Heusler InZrPd2 by PBE => calculated band gap 0.00 eV [expt.: band gap = 0 eV (Heusler, a metal, no gap)]
potassium indium oxide KInO2 [#227] by HSE06 => calculated band gap 3.28 eV
AlInSiO4 [#33] by HSE06 => calculated band gap 3.07 eV
aluminum rhodium vanadium oxide AlRhV2O8 [#8] by HSE06 => calculated band gap 1.94 eV
CaTiB2O6 [#148] by r2SCAN => calculated band gap 3.56 eV
PdSeF [#131] by r2SCAN+rVV10 => calculated band gap 0.00 eV
Na2MoSe4 [I-42m] by HSE06 => calculated band gap 1.10 eV
glaserite-type Na2BaMgP2O8 [#164] by HSE06 => calculated band gap 6.83 eV